PBEsol predicts that Cs2NaMnH6 (P-3m1, No. 164) (spin spiral, turn angle 120°) has a mean nearest-neighbor separation of 2.003 Å.
r²SCAN gives Zr3TiSe8 (Cmmm, No. 65) (under uniaxial strain of -1.5% in the [010] direction) an elastic strain energy of 2.535 meV/atom and a uniaxial stress σ (positive in tension) of -2.041 GPa.